Computed values

| compound | space group | case | method | remark | result |
|---|---|---|---|---|---|
| Co8Al7 | I4/mmm | - | r2SCAN meta-GGA | - | formation energy per atom -0.48 eV per atom |
| CoPdN | P4/mmm | - | r2SCAN meta-GGA | - | calculated E_g 0.00 eV |
| ZrW2O6 | P21/c | (11-1) face | r2SCAN meta-GGA | - | specific surface energy 1.47 J/m^2 |
| K3Ge13Si4 | Fd-3m | (111) surface | r2SCAN meta-GGA | - | work function φ 3.72 eV |
| NaCu5Cd2Ga4 | P4/mbm | - | r2SCAN meta-GGA | - | magnetic moment per atom 0.00 μB per atom |
| BaAg2SiO4 | I222 | (010) face | r2SCAN meta-GGA | - | specific surface energy 0.58 J/m^2 |
| Ni2ScTe4 | P-3m1 | - | r²SCAN+rVV10 | - | formation energy per atom -0.51 eV per atom |
| Co4GeAs3 | Pm | - | r2SCAN meta-GGA | the magnetic order is undecided | magnetic moment per atom 0.06 μB per atom |
| Ta2Te2O11 | C2/c | - | r2SCAN meta-GGA | - | magnetic moment per atom 0.00 μB per atom |
| La2GaIrO6 | P21/c | - | r2SCAN meta-GGA | - | calculated E_g 1.88 eV |
| RbBa7Sc4Nb4O24 | P-43m | - | r2SCAN meta-GGA | - | K_0 156 GPa |
| Rb3Zr2I7 | Pmma | - | HSE06 hybrid DFT | - | calculated E_g 1.18 eV |